Simulation summary

compound, symmetry, case, theory, remark, result
θ-aluminum(III) oxide, -, "substitutional Mg on the Al site (Mg_Al), charge 0, spin 1/2, on the Al site with 6 O at a mean 1.93 Å, about C1 symmetry, nucleus: Al with 4 O at 1.73 to 1.83 Å, 1.83 Å from the atom with the most spin", HSE06, "HSE06, which gave the structure, may spread the hole too far", e²qQ/h of ²⁷Al 10.3 MHz; EFG asymmetry parameter η 0.38; ∫(ρ↑ − ρ↓) dV over the atom's Voronoi cell -0.004 electrons; atomic s spin population ρ_s (PAW sphere) -0.003 electrons; p-orbital spin population in the atom's PAW sphere -0.005 electrons; d contribution to the site's PAW-sphere spin magnetisation 0.001 electrons
wurtzite aluminium nitride, No. 186, "Ti–Y defect pair (Ti_Al–Y_Al), charge 0, spin 1/2, about Cs symmetry, nucleus: Al with 4 N at 1.87 to 1.90 Å, 3.17 Å from the atom with the most spin, mean of 2 alike", DD-PBE0 on HSE06 geometries, -, e²qQ/h of ²⁷Al 1.90 MHz; ∫(ρ↑ − ρ↓) dV over the atom's Voronoi cell 0.004 electrons